Computed values

r²SCANh run on LuCuTe2 [P3m1] finished: formation energy per atom = -1.0 eV/atom